Calculations on Cu2In2TeS3 in C2 with r2SCAN meta-GGA yield a mean energy of the filled tellurium 5s states measured from the valence band edge of -11.51 eV, a tellurium 5p occupation number per atom of 4.5, a mean energy of the filled tellurium 5p states measured from the valence band edge of -3.02 eV, a sulfur 3p occupation number per atom of 4.8 and a mean energy of the filled sulfur 3p states measured from the valence band edge of -4.07 eV.
Calculations on KLiNp₂Br₈ in P1̄ with r2SCAN+U yield a mean energy of the filled bromine 4p states measured from the valence band edge of -2.41 eV.
Calculations on Cs₂CeS₂Br₂ in I4/mmm with r2SCAN+rVV10 yield a mean energy of the filled sulfur 3p states measured from the valence band edge of -1.66 eV, a bromine 4p occupation number per atom of 5.5 and a mean energy of the filled bromine 4p states measured from the valence band edge of -2.61 eV.
With r2SCAN meta-GGA, we obtain for SrCu2GeSe4 in Ama2 a mean energy of the filled selenium 4p states measured from the valence band edge of -3.43 eV.
Calculations on RbNaPaS₃ in P2₁/m with r2SCAN+rVV10 yield a mean energy of the filled sulfur 3p states measured from the valence band edge of -3.30 eV.
Calculations on ThH₂S in Pmmn with r2SCAN meta-GGA yield a mean energy of the filled sulfur 3p states measured from the valence band edge of -2.18 eV.
With r2SCAN meta-GGA, we obtain for Sr₅ZnGa₆S₁₅ in Ama2 a mean energy of the filled sulfur 3p states measured from the valence band edge of -1.88 eV.
With r2SCAN+rVV10, we obtain for SrYAuTeSe₂ in Cmcm a mean energy of the filled tellurium 5p states measured from the valence band edge of -2.81 eV, a selenium 4p occupation number per atom of 4.9 and a mean energy of the filled selenium 4p states measured from the valence band edge of -2.97 eV.